Simulation summary

## Cd2Zn3S3Te2 in R3m
SevenNet-l3i5 (machine-learned potential) results
elastic constant C44: 15.06 GPa

## ScAlO3 in R3c
MACE-MPA-0 (machine-learned potential) results
elastic constant C44: 101.5 GPa
highest zone-centre vibration of the computed cell: 693.9 cm⁻¹
Poisson's ratio (Hill average): 0.260
longitudinal speed of sound in a polycrystal: 8.927 km/s
transverse speed of sound in a polycrystal: 5.085 km/s
elastic Debye temperature: 780.6 K
experimental value: ScAlO3 (Pnma): transverse speed of sound = 4.86 km/s (polycrystal, bulk density 4.15 g/cm3); ScAlO3 (perovskite, Pnma): longitudinal speed of sound = 10.08 km/s (isotropic aggregate value)

## PtRb$_2$Cl$_3$Br$_3$ in R3m, No. 160
DFT (PBE) results
elastic constant C44: 4.93 GPa

## ZnMnPCl in R3m, No. 160
MACE-MPA-0+D3(BJ) (machine-learned potential) results
remark: not the ground state
elastic constant C44: 8.41 GPa